monoclinic dibarium trisilicate (P2_1) by r2SCAN (remark: signs depend on the cell's orientation) -> nonlinear optical coefficient d22 0.14 pm/V, nonlinear optical coefficient d23 -0.07 pm/V, nonlinear optical coefficient d14 -0.02 pm/V, nonlinear optical coefficient d16 -0.01 pm/V